DFT results

HfO<sub>2</sub>:Y (Pca2₁, 12.5% cation-site substitution, 3.12% of O sites vacant for charge balance), 0 GPa, one Hf<sub>28</sub>Y<sub>4</sub>O<sub>62</sub> quasirandom supercell, spatially uniform +P to −P switching, tetragonal pathway by r²SCAN+rVV10 => half the switched polarization along c 37.4 μC cm⁻², average relative displacement of anions and cations on polarization reversal 0.410 Å, effective charge per anion over the polarization reversal path -1.99 e